Calculations on K2NaMgF6 in Fm-3m with HSE yield a calculated band gap of 0.5 eV.
With r²SCAN, we obtain for Al3 Pt1 Sr2 in P6_3/mmc, hexagonal an electric field gradient (EFG) V_zz at platinum nuclei of -4.44 ×10²¹ V/m² and an asymmetry parameter η of the Pt EFG tensor of 0.00.
Calculations on Al2 Mg1 Se4 in R-3m, rhombohedral with HSE06 + spin-orbit coupling yield an a-axis electrical conductivity per relaxation time σ/τ of the undoped material at 900 K of 3.7e-05 ×10¹⁸ per Ω m s and an intrinsic c-axis conductivity per unit relaxation time (σ_c/τ) at T = 900 K of 1.3e-05 ×10¹⁸ per Ω m s.
Calculations on Mn1 Rh1 Zn6 in P-6m2, hexagonal with r2SCAN + spin-orbit coupling yield a magnetic anisotropy constant K of -0.076 MJ/m³ and a magnetic anisotropy ΔE of -0.051 meV per magnetic atom.
Calculations on K6 O6 Pu1 in R-3, rhombohedral with r2SCAN+U yield a calculated band gap including spin-orbit coupling of 1.85 eV.
Calculations on a bilayer with Bi2Te2Se on top of MgPSe3 with r2SCAN+rVV10 with HSE06 band edges (remark: this method failed a lab check: barrier for holes) yield an E_v(MgPSe3) - E_v(Bi2Te2Se) of -1.020 eV.
With r²SCAN, we obtain for vanadium ditelluride in C2/m, monoclinic a Curie temperature of 287 K.
Calculations on H2 O4 Se1 in P2_12_12_1, orthorhombic with r2SCAN+rVV10 yield a square root of the a-axis mean-square displacement of O at 298 K of 0.130 Å, a r.m.s. amplitude of vibration of oxygen parallel to the b axis at 298 K of 0.140 Å and a u_rms,∥c(O, 298 K) of 0.162 Å.
Calculations on O4 Sr1 Tm2 in Pnma, orthorhombic with r²SCAN yield a h⁺ polaron eff. mass of 8.7 mₑ.
Calculations on Hf1 La2 Pt4 Si3 in P-4m2, tetragonal with r²SCAN yield a Hf NQCC (absolute value) of 1520 MHz and a highest Hf NQR frequency of 326 MHz.
With r²SCAN, we obtain for Pd2InSn in Pmmn a light transmittance τ_v of a 10 nm layer of 36 %.
Calculations on Mn2 Ti1 V1 in Fm-3m, cubic with r²SCAN yield an elastic stiffness constant C12 of -6.5 GPa.